Simulation summary

Within detailed balance with unit sticking on r2SCAN+rVV10//rev-vdW-DF2, ZrCp2Cl2 adsorbed on Si-terminated ZrSi2(021) (axes c < a < b) (remark: the same calculation in rev-vdW-DF2 missed its lab check on binding energies) is found to have a log₁₀ of the desorption rate coefficient in s⁻¹ at 200 °C of 7.1, a log₁₀ of the desorption rate coefficient in s⁻¹ at 300 °C of 9.0 and a log₁₀ of the desorption rate coefficient in s⁻¹ at 400 °C of 10.2. Yttrium diffusing by the vacancy mechanism in IrAl (Pm$\bar{3}$m, no. 221) (on Al's site, paired with a vacancy of Al) was studied in RPBE on r2SCAN geometries (remark: the same calculation in r2SCAN missed its lab check), where its E$_a$ for diffusion at constant c$_v$ equals 1.98 eV. Within r2SCAN ΔSCF on r2SCAN+rVV10 geometries, a surface O atom (bonded to H and Ta, and to Al of the adsorbate; 0.8 Å below the adsorbate-free surface's top heavy atom; one of 2 alike) beside the adsorbed product of the step O-H* + AlMe2Cl → O-AlMeCl* + CH4 on a-Ta$_2$O$_5$ functionalized with OH at 4.7 groups/nm² (coverage 0.79 per nm²) (remark: its lab check passed, but had no case like this; one small patch, and a learned potential made the glass; the surface is metastable, as it has a lower form; the product may have lower forms) is found to have an O 1s BE (vs. E$_{vac}$ of the adsorbate-free surface, one-point calibration to experiment) of 536.75 eV, an O 1s BE shift from the substrate signal of 1.52 eV, an O 1s BE shift from the substrate line (initial-state part only) of 0.18 eV and a relaxation contribution to the O 1s chemical shift with respect to the substrate peak of 1.34 eV. Within PBEsol on r2SCAN geometries, Rh migration by the vacancy mechanism in TiN (Fm-3m) (on Ti's site, paired with a vacancy of Ti) (remark: not checked against measurements) is found to have an E$_b$(solute–vacancy), with E$_b$ > 0 for attraction of 0.50 eV.